| Formula | Case | Method | Remark | Kinetic energy of the reflected xenon atom [eV] | E_f/Ei of the scattered Xe [%] | Final polar angle of the scattered Xe atom relative to the surface normal [degrees] | Xe scattering angle on reflection (0 = undeflected) [degrees] |
|---|---|---|---|---|---|---|---|
| Pt(111) without adsorbates | one impact of a neutral 6.8 eV Xe atom, incidence angle 45° from the surface normal, impact parameters 1.30 and 0.93 Å to two top-layer Pt atoms, slab at 0 K | r²SCAN molecular dynamics | not checked against measurements; one trajectory, not a mean | 3.58 | 52.6 | 54 | 82 |